{"compound": "RbBiO3", "space_group": "P3, trigonal", "system": "compare: structure", "method": "RPBE", "band gap in RPBE [eV]": 0.46}
{"compound": "Rb2CrCl4 (rubidium tetrachlorochromate(II))", "space_group": "Cmce, orthorhombic", "method": "r²SCAN+U+rVV10", "energy of formation [eV per atom]": -1.91}